DFT results

MgNi4As2 [P42/mnm], neutral Mg-on-Ni antisite, 28-atom cell / HSE06 hybrid DFT / density of states within about 0.4 eV of the Fermi level: 0.395 states/eV per atom
A15 AuTi₃, Ag at the Ti position (Ag(Ti)), substitution level 1/24 / HSE06 hybrid DFT / density of states within about 0.4 eV of the Fermi level: 0.625 states/eV per atom